Formula & Space group & Functional & Remark & Formation energy from the elements [eV atom⁻¹] & experiment \\
\hline
Cs2PdTe2 & No. 71 & r²SCAN & - & -0.98 & - \\
Ga6P2AsSb3 & P3m1 & PET-OMat-S (machine-learned potential) & - & -0.20 & - \\
KIrS2 & No. 164 & RPA@r²SCAN & - & -0.89 & - \\
ordered HgS0.5Se0.5 & No. 31 & GGA-PBEsol & - & -0.20 & - \\
ZnTiF6 & No. 225 & MS2 & doubtful: it includes the strain energy of another functional's geometry & -2.90 & - \\
CdPb3Se4 & Pm-3m & HSE & - & -0.57 & - \\
SrAlPt2Ga4 & No. 38 & PET-OMat-S (machine-learned potential) & - & -0.51 & - \\
HfAsBi & P4/nmm & r²SCAN & - & -0.26 & - \\
WVC2 & No. 25 & MACE-MPA-0 (machine-learned potential) & - & -0.18 & - \\
γ-CuBr & - & r²SCAN & - & -0.42 & formation enthalpy = -0.5421 eV/atom (sphalerite) \\
RbLi2F3 & No. 139 & r²SCAN+D3(BJ) & - & -3.10 & - \\
ordered PdIn0.5Al0.5 & No. 225 & HSE & doubtful: it includes the strain energy of another functional's geometry & -0.82 & - \\